## thoreaulite (SnTa₂O₆)
r2SCANh results
high-frequency dielectric constant ε∞: 5.29
lowest zone-center optical phonon frequency: 54 cm⁻¹
highest zone-centre phonon wavenumber with the longitudinal-optical (LO) correction: 937 cm⁻¹

## Dy2ScAlTeSe5 [Cm]
r²SCAN results
high-frequency dielectric constant ε∞: 9.43